First-principles data

## amorphous In-Ga-Zn oxide (In:Ga:Zn = 5:1:3), O atom (of a hydroxyl; neighbours In at 2.11 Å (which has 6 O), Zn at 2.13 Å (5 O); H at 1.008 Å; 1.01 Å from the defect) at interstitial H (charge +1; as a hydroxyl; nearest metals In at 2.5 Å, In at 2.6 Å, Zn at 2.6 Å, In at 2.7 Å and Zn at 2.7 Å)
LAK with a full core hole on r²SCAN geometries results
remark: such values missed their lab check; a learned potential made the glass
shift of the onset of the O K-edge absorption (relative to the same atom without the defect): 1.86 eV
shift of the centroid of the O K-edge absorption (relative to the same atom without the defect): 1.51 eV

## reaction Ni(CO)4* → Ni(CO)3* + CO* on Ni-terminated δ-Ni2Si(100) (axes b < a < c) precovered with 2.9 N(CH3)2 per nm², 1.05 nm² surface supercell
rev-vdW-DF2 results
remark: this method missed its lab check on clean surfaces' barriers; the layer rearranges into a higher form than its reference, and a lower one may exist; the saddle is mainly another motion than the bond's breaking
energy of the transition state relative to the gas-phase reactant: -1.67 eV

## anatase TiO₂ (I41/amd) doped with W on 6.25% of the Ti sites (1.8×10²¹ cm⁻³), neutral dopants in a periodic supercell, undoped r2SCAN lattice parameters, without SOC
r2SCAN meta-GGA results
remark: not checked against measurements; the band is ill-defined at some k-points
band velocity relative to the undoped band's (corrected for the array's band folding, at the Fermi surface): 0.99
spectral weight kept by the unfolded band (at the Fermi surface): 88 %
share of the band on W (at the Fermi surface): 5.3 %
share of the band on the replaced atom before doping (at the Fermi surface): 6.0 %

## copper substituted for tantalum at the (101̄2) twin boundary in WC-structured TaN, one solute per 0.69 nm² of boundary area
r2SCAN meta-GGA results
remark: not checked against measurements
segregation energy from a substitutional site in bulk TaN (negative if bound) (most stable site): -1.90 eV